Calculated properties

formula  symmetry  system  theory  lattice parameter a [Å]  lattice parameter c [Å]  mass per unit volume [g/cm³]  avg. NN distance rNN [Å]  shortest bond length from Au to its first coordination sphere [Å]  maximum first-shell bond length around gold [Å]
Zn2Au2Pd  R-3m  biaxial ε∥ = -0.5%, (0001) plane  r²SCAN  4.288  14.51  13.61  2.617  2.610  3.288